Sn$_{2}$NaAs$_{2}$ in R$\bar{3}$m, no. 166 was studied in r²SCAN, where its √⟨v_F²⟩ equals 4.72 10⁵ m/s and its ratio of the second-smallest to the smallest plasma frequency equals 1.6.
MnNiGaGe2 in P4/nmm was studied in r²SCAN, where its √⟨v_F²⟩ equals 5.14 10⁵ m/s.
GaNiNb$_{4}$ in P4/mcc, no. 124 was studied in r²SCAN, where its √⟨v_F²⟩ equals 2.20 10⁵ m/s.
PtSrP in P6$_{3}$/mmc, no. 194 was studied in r²SCAN, where its √⟨v_F²⟩ equals 6.61 10⁵ m/s.
Within r²SCAN, Zr$_{3}$CuTe$_{6}$ in P31m, no. 157 is found to have a √⟨v_F²⟩ of 4.13 10⁵ m/s.
Within r²SCAN, TaY$_{2}$N$_{3}$ in C2/m, no. 12 is found to have a √⟨v_F²⟩ of 6.38 10⁵ m/s.
CuRuLa$_{2}$I in R3m, no. 160 was studied in r²SCAN, where its √⟨v_F²⟩ equals 2.46 10⁵ m/s and its ratio of the second-smallest to the smallest plasma frequency equals 1.2.
Mo$_{2}$BC in Cmcm, no. 63 was studied in r²SCAN, where its √⟨v_F²⟩ equals 5.08 10⁵ m/s.